DFT results

| Crystal | Case | Theory | Remark | log10 θ<sub>eq</sub> of the intact molecule at 250 °C, neglecting reactions |
|---|---|---|---|---|
| H-passivated Si(100)-2×1 with each dimer atom bonded to one H | pyridine adsorbed, surface cell area 1.18 nm², p = 10 Pa | transition-state theory on HSE06-D3(BJ)//r2SCAN+rVV10 | not checked against measurements | -9.1 |
| clean, unfunctionalized surface of amorphous Al<sub>2</sub>O<sub>3</sub> | HfCl4 adsorbed, surface cell area 1.11 nm², p = 10 Pa | transition-state theory on HSE06-D3(BJ)//r2SCAN+rVV10 | not checked against measurements; one patch of a glass that a learned potential made | 0.0 |